LDA (VWN) run on PdPtAuCu2 (Cm, No. 8) finished: density of states N(E) averaged over approximately E_F ± 0.4 eV = 0.597 states/eV per atom
r2SCAN+SOC run on Ba2Sr2Cd4Si3Ge (I4mm, No. 107) finished: density of states N(E) averaged over approximately E_F ± 0.4 eV = 0.170 states/eV per atom
r2SCAN+rVV10 run on Ge3Bi2SeTe5 (R3m, No. 160) finished: density of states N(E) averaged over approximately E_F ± 0.4 eV = 0.259 states/eV per atom
DFT (LDA) run on InAl5P4Sb2 (P3m1, No. 156) finished: density of states N(E) averaged over approximately E_F ± 0.4 eV = 0.109 states/eV per atom
DFT (r2SCAN) run on Gd3Ag2Al (P4/mmm, No. 123) finished: density of states N(E) averaged over approximately E_F ± 0.4 eV = 0.753 states/eV per atom, spin polarisation near the Fermi level = 23.55 %, largest on-site spin moment = 7.369 Bohr magnetons
rev-vdW-DF2 run on BaTl2Te4 (Cccm) finished: density of states N(E) averaged over approximately E_F ± 0.4 eV = 0.194 states/eV per atom
BEEF-vdW run on RuPdP (F-43m, No. 216) (remark: doubtful) finished: density of states N(E) averaged over approximately E_F ± 0.4 eV = 0.520 states/eV per atom
DFT (r2SCAN) run on Hf3NbPdIn (Pm, No. 6) finished: density of states N(E) averaged over approximately E_F ± 0.4 eV = 0.783 states/eV per atom, largest normal-mode wavenumber at the simulation cell's Brillouin-zone center = 201.4 cm-1
DFT-PBEsol run on Mg5CdZn4Sn2 (I4/mmm, No. 139), +2.4% biaxial strain in the (001) plane finished: density of states N(E) averaged over approximately E_F ± 0.4 eV = 0.353 states/eV per atom, energy relative to the unstrained structure = 4.337 meV per atom, mean in-plane stress σ_∥ (positive = tensile) = 1.637 GPa
AM05 run on Y4HfZrN6 (C2/m, No. 12), -2.4% biaxial strain in the (001) plane finished: density of states N(E) averaged over approximately E_F ± 0.4 eV = 0.185 states/eV per atom
MS-B86bl run on W2TiMoSe8 (Pmm2) finished: density of states N(E) averaged over approximately E_F ± 0.4 eV = 0.321 states/eV per atom
DFT-PBEsol run on La4NiPt3Si4 (C2, No. 5) finished: density of states N(E) averaged over approximately E_F ± 0.4 eV = 0.705 states/eV per atom
DFT-PBEsol run on In3SeS (P2/m, No. 10) finished: density of states N(E) averaged over approximately E_F ± 0.4 eV = 0.260 states/eV per atom, largest normal-mode wavenumber at the simulation cell's Brillouin-zone center = 198.9 cm-1, mixing enthalpy with respect to R-3m In3Se2 and R-3m In3S2 = 4.634 meV per atom
DFT-PBEsol run on Ba8Ni3Pt (R-3m, No. 166) finished: density of states N(E) averaged over approximately E_F ± 0.4 eV = 0.629 states/eV per atom, arithmetic mean of the Voigt and Reuss shear moduli = 6.90 GPa, Hill-averaged Young's modulus = 17.76 GPa, elastic constant C11 = 32.33 GPa, elastic constant C12 = 11.71 GPa, elastic constant C13 = 7.65 GPa
DFT-PBEsol run on Hf3InN4 (Pm-3m) finished: density of states N(E) averaged over approximately E_F ± 0.4 eV = 0.271 states/eV per atom, arithmetic mean of the Voigt and Reuss shear moduli = 120.8 GPa, Hill-averaged Young's modulus = 310.7 GPa, largest normal-mode wavenumber at the simulation cell's Brillouin-zone center = 473.9 cm-1, mixing enthalpy with respect to Fm-3m HfN and Fm-3m InN = 141.8 meV per atom, Voigt-Reuss-Hill Poisson ratio ν_VRH = 0.286
hybrid DFT (HSE06) run on Fe4Co2Al3Si3 (Imm2, No. 44) finished: density of states N(E) averaged over approximately E_F ± 0.4 eV = 0.112 states/eV per atom, arithmetic mean of the Voigt and Reuss shear moduli = 169.5 GPa, Hill-averaged Young's modulus = 414.6 GPa, largest normal-mode wavenumber at the simulation cell's Brillouin-zone center = 442.1 cm-1, mixing enthalpy with respect to Fm-3m Co2AlSi and Fm-3m Fe2AlSi = -44.47 meV per atom, Voigt-Reuss-Hill Poisson ratio ν_VRH = 0.223
HISS run on oP10-chromium tetraboride finished: density of states N(E) averaged over approximately E_F ± 0.4 eV = 0.060 states/eV per atom
WC run on CuPt4 (Fmmm, No. 69) finished: density of states N(E) averaged over approximately E_F ± 0.4 eV = 1.293 states/eV per atom
DFT (r2SCAN) run on MnCo3Ga2 (P2/m) finished: density of states N(E) averaged over approximately E_F ± 0.4 eV = 0.672 states/eV per atom, spin polarisation near the Fermi level = -6.35 %, largest on-site spin moment = 3.362 Bohr magnetons
WC run on Cu4Co4Pt2MnNi (I4/mmm, No. 139) finished: density of states N(E) averaged over approximately E_F ± 0.4 eV = 0.960 states/eV per atom, spin polarisation near the Fermi level = -60.41 %, largest on-site spin moment = 3.547 Bohr magnetons
WC run on PtNiCuAl2 (Cm, No. 8) finished: density of states N(E) averaged over approximately E_F ± 0.4 eV = 0.451 states/eV per atom
DFT (r2SCAN) run on Hf4TaW3Si4 (I-42m, No. 121) finished: density of states N(E) averaged over approximately E_F ± 0.4 eV = 0.447 states/eV per atom, largest normal-mode wavenumber at the simulation cell's Brillouin-zone center = 375.8 cm-1
SCAN+rVV10 run on Ge2Si5C (Amm2) finished: density of states N(E) averaged over approximately E_F ± 0.4 eV = 0.072 states/eV per atom
DFT-PBEsol run on Fr2PdPtH4 (Amm2) finished: density of states N(E) averaged over approximately E_F ± 0.4 eV = 0.119 states/eV per atom, arithmetic mean of the Voigt and Reuss shear moduli = 7.03 GPa, Hill-averaged Young's modulus = 18.93 GPa, largest normal-mode wavenumber at the simulation cell's Brillouin-zone center = 1753 cm-1, mixing enthalpy with respect to Cmcm FrPdH2 and Cmcm FrPtH2 = -16.99 meV per atom, Voigt-Reuss-Hill Poisson ratio ν_VRH = 0.347
WC run on Ta2TiCo9 (P-3m1, No. 164), +1.5% biaxial strain in the (0001) plane finished: density of states N(E) averaged over approximately E_F ± 0.4 eV = 1.246 states/eV per atom
DFT-PBEsol run on Ba6Na2CdIn3 (Immm, No. 71) finished: density of states N(E) averaged over approximately E_F ± 0.4 eV = 0.915 states/eV per atom, mixing enthalpy with respect to Fm-3m Ba2CdIn and Fm-3m Ba2NaIn = -8.295 meV per atom
optB88-vdW run on Hf4VS6Se4 (P3m1, No. 156), on the lattice of Hf4ZrS6Se4 finished: density of states N(E) averaged over approximately E_F ± 0.4 eV = 0.232 states/eV per atom, spin polarisation near the Fermi level = 70.18 %, largest on-site spin moment = 1.288 Bohr magnetons
DFT (LDA) run on TiPdGe (Pnma, No. 62) finished: density of states N(E) averaged over approximately E_F ± 0.4 eV = 0.450 states/eV per atom
LDA+SOC run on Ru2Ni4AlGe5 (I4/mmm, No. 139) finished: density of states N(E) averaged over approximately E_F ± 0.4 eV = 0.420 states/eV per atom
vdW-DF-cx run on YBC (P-6m2, No. 187) finished: density of states N(E) averaged over approximately E_F ± 0.4 eV = 0.129 states/eV per atom
DFT (r2SCAN) run on WNbC2 (P31m, No. 157) finished: density of states N(E) averaged over approximately E_F ± 0.4 eV = 0.303 states/eV per atom
DFT (r2SCAN) run on Zr2TeS (Pmc21) finished: density of states N(E) averaged over approximately E_F ± 0.4 eV = 0.406 states/eV per atom, largest normal-mode wavenumber at the simulation cell's Brillouin-zone center = 346.6 cm-1